compound & space group & theory & result \\
\hline
hexagonal Sr$_{2}$YZn$_{6}$ & P6/mmm & r2SCAN & colour CIELAB (L*) 86; colour CIELAB (a*) -3; colour CIELAB (b*) 14; colour CIELAB (C*) 14 \\
tetragonal LiPaPN & P4/nmm & r²SCAN shifted to the HSE06 gap & refractive index at long wavelengths 3.84; electronic permittivity 14.7; refractive index at 589 nm 4.64; birefringence at long wavelengths 0.466; birefringence at 589 nm 0.141; onset of direct absorption at 1 per μm 0.81 eV \\
monoclinic Li$_{3}$La$_{2}$CeS$_{6}$ & C2/m & r2SCAN & theoretical least direct gap 0.71 eV \\
cubic Hf$_{2}$FeRh & Fm$\bar{3}$m & r2SCAN & electrons per atom (filled shells, Hf 5d) 3.0; band centre from the Fermi level (filled shells, Hf 5d) -2.76 eV; electrons per atom (filled shells, Fe 3d) 6.9; band centre from the Fermi level (filled shells, Fe 3d) -1.72 eV; electrons per atom (filled shells, Rh 4d) 8.2; band centre from the Fermi level (filled shells, Rh 4d) -3.58 eV \\